Calculated properties

rutile SnO2 (P42/mnm), Al on Sn's site next to Nb on Sn's site, charge +1, spin 1/2, about Cs symmetry, nucleus: Sn with 6 O at 2.05 to 2.10 Å, 4.63 Å from the atom with the most spin, mean of 2 alike by DD-PBE0 on HSE06 geometries (remark: the isotropic part lacks core polarization) -> a_iso(¹¹⁹Sn) 28.4 MHz, A_dip(¹¹⁹Sn) (A∥ = A_iso + 2A_dip) -1.59 MHz